Calculated properties

## V₂O₅ in #9, Cl-for-O substitution, site 4a at 0.52 0.16 0.02
r2SCAN with HSE06 band edges results
N_unpaired (q = +1): 0.00
N_unpaired (q = 0): 1

## BeZnSn₂As₄ in #82, Be monovacancy
r2SCAN with HSE06 band edges results
N_unpaired (q = +1): 1
N_unpaired (q = 0): 0.00
N_unpaired (q = -2): 0.00

## Lu₃AlO₆ in #36, Zr-for-Lu substitution, site 4a at 0 0.1 0
r2SCAN with HSE06 band edges results
remark: further charges may be stable
N_unpaired (q = +1): 0.00
N_unpaired (q = 0): 1

## K₅AuP₂ in #194, Au monovacancy
r2SCAN+rVV10 with HSE06 band edges results
N_unpaired (q = 0): 1
N_unpaired (q = -1): 0.00

## post-aragonite BaCO₃, F-for-O substitution, site 4e at 0.25 0.55 0.63
r2SCAN with HSE06 band edges results
remark: further charges may be stable
N_unpaired (q = +1): 0.00
N_unpaired (q = 0): 1
N_unpaired (q = -1): 0.00

## SrSnV₂O₈ in #15, Si-for-vanadium substitution
r2SCAN with HSE06 band edges results
N_unpaired (q = +1): 0.00
N_unpaired (q = 0): 1
N_unpaired (q = -1): 0.00

## ordered Hg₀.₂₅Cd₀.₇₅Se in #31, Se-on-Cd antisite, site 2a at 0 0.83 0.5
r2SCAN+rVV10 with HSE06 band edges results
N_unpaired (q = +2): 0.00
N_unpaired (q = +1): 1
N_unpaired (q = 0): 0.00

## ZrP₂O₇ in #58, Ta-for-Zr substitution
r2SCAN with HSE06 band edges results
remark: further charges may be stable; The perfect crystal gains by a distortion that a defect or a carrier set off in another calculation, so it is probably unstable at 0 K, and these numbers are for the undistorted form
N_unpaired (q = +1): 0.00
N_unpaired (q = 0): 1